| Crystal | Symmetry | System | Functional | Remark | Result |
|---|---|---|---|---|---|
| Y2IrNi | Fm-3m | (110) surface, 11.9 Å film | r2SCAN meta-GGA | - | work function 3.39 eV |
| davemaoite (CaSiO₃) | Pm3̄m | Hf_Ca center, 1/8 substitution | rVV10 | doubtful: it includes the strain energy of another functional's geometry | substitution energy 6.32 eV |